Computed values

[DFT-PBEsol] YMnSiN(100) surface in P4/nmm, film thickness 5.4 Å: mean distance to the nearest neighbour = 2.006 Å, distance between the film's outermost nuclei = 3.869 Å, shortest distance between two atoms = 1.731 Å
[DFT-r2SCAN] FrAsSe3 in P21, neutral Fr vacancy (V_Fr), 30-site supercell, all Δμ = 0 relative to the elemental phases: formation energy = 3.8 eV
[DFT (LDA)] InSb-IV(110) surface in Cmcm, film thickness 4.3 Å (remark: doubtful: it includes the strain energy of another functional's geometry): surface energy = 0.6 J/m2
[MACE-MPA-0 (machine-learned potential)] orthorhombic CaZrO3 in Pnma, C substituting for O (3-fold site), 1 in 24: substitution energy = 8.0 eV